LiTl2FeF6 (Fm-3m): theory against experiment

### Lattice constant a
| source | value | notes |
|---|---|---|
| expt. | 8.329 Å | cubic elpasolite, high-pressure form |
| r²SCAN | 8.238 Å | calculated |
| PBE+U | 8.391 Å | calculated |
| HSE06 | 8.345 Å | calculated |